First-principles data

compound & symmetry & system & functional & result \\
\hline
Au₂CoGeS₄ & Pmn2₁ & in the ferromagnetic phase & r2SCAN & highest spin moment of any atom 2.366 μ_B \\
Zr₂VCr₂N₅ & R3m & - & SevenNet-l3i5 (machine-learned potential) & bulk modulus K 270 GPa \\